DFT results

With B3LYP-D4/C-PCM, we obtain for the first transition state in the aqueous cleavage of the Si-Si bond of Si(OH)F-Si on an edge of a ten-atom cage cut from silicon and capped with H, as on a (100) face (a cluster model of silicon) by NH2O⁻ (3 further explicit waters, etchant at 1 mol/L, associative path; at this point: Si-O forms and H transfer) a Si-Si distance (bond to the leaving group) of 2.367 Å, a magnitude of the imaginary frequency of 990 cm-1, a Si-O distance (forming bond) of 2.014 Å and an angle between the forming bond and the bond to the leaving group of 85 degrees.
Calculations on a vacant Si site near the interface of Al2O3 on 4H-SiC(0001) (Al2O3/4H-SiC(0001) (Si face) interface 1, site in the 4H-SiC 3.3 Å from the interface, 4 C neighbours) with DFT (r2SCAN) (remark: one site in one model; shallow levels aren't counted; the defect moves or rebonds away from this site) yield a stable charge with the Fermi level at the VBM of 4H-SiC of 2 e and a stable charge with the Fermi level at the CBM of 4H-SiC of -3 e.
With r2SCAN+rVV10, we obtain for the reaction O-H* + O-GaMe2* → (O)2GaMe* + CH4 (later ligand exchange; following O-H* + GaMe3 → O-GaMe2* + CH4; the grafted Ga is bonded to one O and one OH of the surface) on hydroxylated monoclinic HfO2(-111) surface bearing 2.3 terminal OH and 2.3 bridging OH per nm² (1.31 nm² supercell) (remark: not checked against measurements) a reaction energy (to the separated products) of 0.65 eV, a reaction energy (to the adsorbed products, before desorption) of 0.37 eV and a desorption energy of the gaseous product of 0.28 eV.
With HSE06 on r2SCAN geometries, we obtain for an O atom (bonded to 3 Ga; 2.73 Å from the defect) at an O vacancy (charge +2; the missing O was bonded to 1 In and 2 Ga; nearest metals Ga at 2.0 Å, In at 2.0 Å, Ga at 3.0 Å, Ga at 3.1 Å and Ga at 3.5 Å) in amorphous InGaZnO_x (In/Ga/Zn molar ratio 2/3/1) (remark: such values missed their lab check; a learned potential made the glass; the sign means little, as η is near 1) a quadrupole coupling C_Q of ¹⁷O of 2.87 MHz.
Calculations on the step in which adsorbed CHC(O)O and adsorbed O react to give adsorbed CC(O)O and adsorbed OH on Rh(100) with harmonic transition-state theory on RPBE//rev-vdW-DF2 yield a log10 of the forward rate constant in s⁻¹ (200 °C, per site at unit coverages) of 4.7, a log10 of the forward rate constant in s⁻¹ (300 °C, per site at unit coverages) of 6.1, a log10 of the forward rate constant in s⁻¹ (400 °C, per site at unit coverages) of 7.1 and a log10 of the backward rate constant in s⁻¹ (300 °C, per site at unit coverages) of 4.1.
Calculations on the 16 O atoms (those within 4 Å of the defect) at an O vacancy with one H 2.1 Å away (charge -1; as H on metal; the missing O was bonded to 3 In; the metals nearest to the vacant site are In at 1.8 Å, In at 2.1 Å, In at 2.5 Å, In at 3.7 Å and In at 3.7 Å) in amorphous In-Ga-Zn oxide (In:Ga:Zn = 3:1:2) with DFT (r2SCAN) (remark: not checked against measurements; a learned potential made the glass; the structure isn't a minimum in HSE06; it may ionize in a larger cell; metals trap two of the electrons, and in HSE06 such forms are almost never as stable as charge +1; without the cell's charged background, about 0.2 eV higher per unit of positive charge) yield a mean initial-state O 1s binding-energy shift (relative to the same atoms without the defect) of -0.03 eV.
With rev-vdW-DF2 on r2SCAN+rVV10 geometries, we obtain for one CO2 molecule in amorphous Si36O75H6 cell representing SiO2 with one OH per six silicon atoms (at one cell's bottleneck, in a ring of 11 Si and 11 O atoms, centred 1.91 Å from the nearest atom of the undisturbed glass, closest contact O to H 2.18 Å) (remark: not checked against measurements; the glass is a bond-switching model) a barrier to permeation (highest point of the easiest path through the glass, relative to the free gas) of 1.15 eV and a barrier to diffusion (highest point of the easiest path through the glass, relative to the lowest site) of 1.46 eV.
With r2SCAN+rVV10, we obtain for a Pca2_1 ZrO2 (001) slab in vacuum (6 cation layers) (P along c, 1×2 supercell, 2 × (OH⁻ on the P+ face, H⁺ on the P− face), 1 Y_Zr and 1 H_i per 53 Å² cell, dopants in the surface cation layer of the P− face) (remark: not checked against measurements) a mean effective coordination number of Y of 5.3, a mean bond length of Y of 2.256 Å, a mean Bader charge of Y of 2.25 e, a shortest distance from Y to H of 3.02 Å and a mean change in the bond vectors far from the dopants of 0.01 Å.
With DFT (r2SCAN), we obtain for an O atom (bonded to 2 In and 2 Ga; 3.45 Å from the defect) at interstitial H (charge -1; as H on metal; nearest metals In at 1.8 Å, Ga at 2.9 Å, Ga at 3.0 Å, Ga at 3.2 Å and Ga at 3.3 Å) in amorphous In-Ga oxide (In:Ga = 1:1) (remark: not checked against measurements; a learned potential made the glass; usually not the lowest form at this charge; without the cell's charged background, about 0.2 eV higher per unit of positive charge; with the core hole its sign may differ) an initial-state O 1s binding-energy shift (relative to its element's mean in the defect-free film) of 0.17 eV and an initial-state O 1s binding-energy shift (relative to the same atom without the defect) of 0.02 eV.
Calculations on Pd at the coincidence interface of Cu(111) with Ti-terminated TiN(111) (most stable interstitial site that displaces no host atom, one solute atom per 0.66 nm², matched at 4:3 surface cells, rotated by 30°, TiN strained by -2.4% and -2.4%) with DFT (r2SCAN) (remark: not checked against measurements; an idealized interface, with no sites tried inside the TiN) yield a segregation energy from a substitutional site in bulk Cu (negative if bound) of 1.21 eV.
Calculations on an O atom (bonded to 2 In and 2 Zn at 2.05 to 2.15 Å) in a-In-Zn-O (cation ratio In:Zn = 2:1) (defect-free quenched configuration #4) with r2SCAN with semicore states (remark: such values missed their lab check; a learned potential made the glass) yield a quadrupole coupling C_Q of ¹⁷O of -1.79 MHz.
With HSE06 on r2SCAN geometries, we obtain for an H atom (neighbours In at 1.80 Å (which has 5 O); nearest O at 2.49 and 2.54 Å) at interstitial H (charge -1; as H on metal; nearest metals In at 1.8 Å, Ga at 2.4 Å, Ga at 2.9 Å, In at 2.9 Å and Zn at 3.0 Å) in amorphous In-Ga-Zn oxide (In:Ga:Zn = 3:2:1) (remark: such values missed their lab check, which had only other elements; a learned potential made the glass; usually not the lowest form at this charge) a quadrupole coupling C_Q of ²H of 0.045 MHz and a field-gradient asymmetry η of 0.27.
With r2SCAN on HSE06 geometries, we obtain for a defect pair of an Y dopant on a Ge site and a Si dopant on a Ge site in α-quartz germanium oxide [#152] (charge state 0, total spin 1/2, approximate point group C1) (remark: a lower, rearranged state exists) a net spin on all the Ge atoms of -0.01 electrons, a net spin on all the O atoms of 1.02 electrons, a net spin on all the Si atoms of 0.00 electrons and a net spin on all the Y atoms of -0.01 electrons.
Calculations on molybdenum monocarbide [#187] (WC prototype) with DFT (r2SCAN) yield a Bader charge of C (on the site beside 6 Mo) of -1.31 e and a Bader charge of Mo (on the site beside 6 C) of 1.31 e.
Calculations on an O atom (bonded to 2 In and 1 Ga at 1.80 to 2.22 Å) in a-In-Ga-O (cation ratio In:Ga = 1:2) (defect-free quenched configuration #7) with LAK on r2SCAN geometries (remark: such values missed their lab check; a learned potential made the glass) yield a quadrupole coupling C_Q of ¹⁷O of 3.90 MHz.
With ωB97M-V/SMD//B3LYP-D4, we obtain for TS1 for Si–N bond cleavage in SiF3–NHSiF3 (silicon nitride cluster model) by HF2⁻ in water (3 further explicit waters, etchant at 1 mol/L, associative path; at this point: Si-O forms) a Si-N Wiberg bond order (bond to the leaving group) of 0.81, an intrinsic atomic orbital charge on the central Si of 2.09 e, an intrinsic atomic orbital charge on the leaving N of -1.26 e and a Si-O Wiberg bond order (forming bond) of 0.04.
With r2SCAN+rVV10, we obtain for an isolated Sb atom on Mo(110) with a (2×1) O superstructure (1/2 ML, triply coordinated hollow sites) (reactive adsorption included) (remark: this method missed its lab check; it reacts with the surface, and a lower structure may well be missing) a binding energy against the free atom (positive if bound) of 3.31 eV.
Calculations on gaseous BBr2(NHMe2) (name: dibromo(dimethylamine)boron) with ωB97M-V//ωB97X-D3(BJ) (remark: not checked against measurements) yield an adiabatic ionization energy of 5.21 eV.
With TASK on r2SCAN geometries, we obtain for ZnO (space group P6_3mc) doped with 8.8×10²⁰ cm⁻³ of Ge replacing 2.08% of the Zn atoms (periodically repeated neutral impurity with 3m point symmetry, at the pure host's r2SCAN lattice constants, SOC not included) (remark: the same calculation in HSE06 missed its lab check) a calculated change in the band gap on doping (between the host-like band edges) of -0.190 eV.
Calculations on the tetragonal polymorph of HfO2 (P42/nmc) with 6.25% of its cation sites taken by Sc and 3.12% by Mo (fully relaxed Hf29Sc2MoO64 supercell, one special quasi-random structure) with r2SCAN+rVV10 (remark: not checked against measurements) yield a shortest edge of the pseudocubic cell of 5.046 Å, a middle edge of the pseudocubic cell of 5.050 Å and a longest edge of the pseudocubic cell of 5.171 Å.
Calculations on the reaction TiI2* + H* → TiI* + HI* on the Si/Ti-terminated Ti5Si3(0001) surface with rev-vdW-DF2 (remark: this method puts whole depositions too far uphill; the program warned about an electronic state) yield a reaction energy (each species adsorbed separately) of 2.89 eV.
With r2SCAN-D4//ωB97X-D3(BJ), we obtain for the entrance-channel complex of gas-phase protonolysis, Sc(N(CH3)2)3 + CH3OH → Sc(N(CH3)2)2(CH3O) + HN(CH3)2 (total electron spin 0) (remark: not checked against measurements) an enthalpy at 298 K relative to the separated reactants of -93.5 kJ/mol.
With HSE06 ΔSCF on r2SCAN+rVV10 geometries, we obtain for a surface O atom (bonded to H and Ga; accepting an H bond from N, donating an H bond to O; level with the adsorbate-free surface's top heavy atom) beside reacted aniline (turned into C6H8N (with H from the slab, with no bond to the surface)) on GaN(0001) with three OH and one H2O per four outermost Ga atoms, one on each (surface coverage 0.95 nm⁻²) (remark: its lab check passed, but had no case like this; the slab has an unscreened polarization field; the surface is metastable, as it has a lower form; the slab's own field lowers the top's lines by roughly 0.2 eV against the substrate's; other products may be lower) a core-level O 1s binding energy (from the vacuum level of the adsorbate-free surface, calibrated to one measured line) of 536.01 eV.
With RPBE//r2SCAN+rVV10, we obtain for the removal of one surface atom as NbF3(g) on clean Nb(110) surface after uptake of 4.3 F atoms/nm² (0.92 nm² surface cell) (remark: not checked against measurements; an upper bound) a removal energy (at the easiest site found, with any ligands taken from the surface) of 5.47 eV.
Calculations on the aqueous cleavage of the Al-O bond of AlF2(H2O)-OAl(OH)2(H2O) (a cluster model of Al2O3) by HF with H3O⁺ (3 further explicit waters, etchant at 1 mol/L, its parts already together, a path on which the metal first binds the new group) with ωB97M-V/SMD//B3LYP-D4 (remark: this method missed its lab check; includes the metal's uptake of water; the metal may hold too few waters; forms with a further bridge, which can be much lower, were left out) yield a Gibbs energy of the reactant complex relative to the separated reactants (25 °C) of -77.7 kJ/mol, a Gibbs energy of the first transition state relative to the separated reactants (Al-F forms, 25 °C) of -59.9 kJ/mol, a Gibbs energy of the intermediate relative to the separated reactants (with the bond whole and a new group other than water on the metal, 25 °C) of -110.7 kJ/mol, a Gibbs energy of the second transition state relative to the separated reactants (Al-O breaks, 25 °C) of -67.8 kJ/mol and a Gibbs energy of the product complex relative to the separated reactants (25 °C) of -79.5 kJ/mol.
With HSE06 ΔSCF, we obtain for a Si atom (bonded to 4 O at 1.57 to 1.73 Å; 2.2 Å from the defect's centre; 1.5 Å into the amorphous SiO2 from the interface) at an O vacancy (charge +2; 3.1 Å into the amorphous SiO2 from the interface) in a stack of ZrO2 on SiO2 (both amorphous) (remark: atoms' shifts narrowly missed their lab check; one small model of the interface; the frozen core made Si's shifts 12% too large in test molecules; not converged with the cell's size) a core-level Si 2p binding-energy shift (relative to the same atom without the defect) of 0.30 eV.
With RPBE + harmonic transition-state theory on rescaled rev-vdW-DF2 geometries and vibrations, we obtain for boron ingress at the Si/Ti-terminated (210) face of TiSi (axes b < c < a, 1.0 B atoms/nm², from its most stable site up to 2.15 Å deep to that 2.15 to 4.3 Å deep) (remark: not checked against measurements; run without spin, though it may be magnetic; a host atom moved far off its site) a log10 of the rate constant in s⁻¹ (200 °C) of -16.7, a log10 of the rate constant in s⁻¹ (300 °C) of -11.6 and a log10 of the rate constant in s⁻¹ (400 °C) of -8.0.
With B3LYP-D4/C-PCM, we obtain for the first intermediate in the aqueous cleavage of the Si-N bond of Si(NH2)2-NH in the ring Si(NH2)2NH(SiH2NH)3 (a cluster model of silicon nitride) by acid hydrolysis with H3O⁺ (3 further explicit waters, etchant at 1 mol/L, associative path; at this point: adduct) a Si-N distance (bond to the leaving group) of 1.732 Å, a Si-O distance (new bond) of 1.894 Å and an angle between the new bond and the bond to the leaving group of 91 degrees.
With RPBE//rev-vdW-DF2, we obtain for the reaction Al(C2H5)3Cl* + TiCpCl2* → Ti(C2H5)CpCl2* + Al(C2H5)2Cl* on Al-terminated Al3Ti(110) (remark: this method puts whole depositions too far uphill; a bond is so stretched that an adsorbate may be little more than its pieces) a reaction energy (each species adsorbed separately) of 0.88 eV.
With ωB97X-D3(BJ), we obtain for gaseous Hf(Si(OH)3)(CH3)2Cp a dipole moment of 1.22 D.
With HSE06 at r2SCAN's lattice, we obtain for Ga on Hf's site next to N on O's site in HfZrO4 [Pc] (polar orthorhombic phase, Hf and Zr in alternate (001) planes, charge +3, at a 3-fold site of O, C1 symmetry) (remark: further local modes may be missing) a bond length N-O (the shortest at the defect) of 1.292 Å.
Calculations on the recoil ejection of Cl from the surface of initially bare cubic TaN(100), then modified (added Cl: 10.4 per nm²) (kick along the outward normal to the Cl atom, which has 1 Cl-Ta bond to the surface and is outermost, 0.77 nm² cell at 0 K) with RPBE on r2SCAN geometries (remark: not checked against measurements) yield a frozen-atom removal energy (to take neutral Cl far away with every atom frozen) of 4.33 eV.